Calculated properties

With MVS, we obtain for zinc metasilicate (space group Pnma, #62) a calculated max. energy gap near EF of 4.948 eV and a calculated occupied-unoccupied gap of 4.948 eV.
Calculations on a neutral N vacancy (next to 1 Al and 3 Nb) in AlNb3C2N2 (space group P3m1, #156) (supercell size: 32 atoms) with SCAN yield a density of electronic states g(E) within roughly 0.4 eV on either side of the Fermi level of 0.384 states/eV per atom.
Calculations on Heusler Ni2MnSn (space group Fm-3m) with PBEsol yield a density of electronic states g(E) within roughly 0.2 eV on either side of the Fermi level of 0.653 states/eV per atom, an average vF of 4.379 10⁵ m/s, a spin polarization near the Fermi level of -28.22 % and a highest spin magnetic moment among all atomic sites of 3.464 μ_B.
With r2SCAN, we obtain for a Sn substitutional on In in In2PdZr (space group P4/mmm, #123) (substitution level 1/16) a lattice constant a of 3.221 Å, a c-axis lattice parameter of 7.580 Å, a ⟨dNN⟩ (dopant site, 13-fold coordination) of 3.073 Å and a relative change in mean atomic volume of 0.052 %.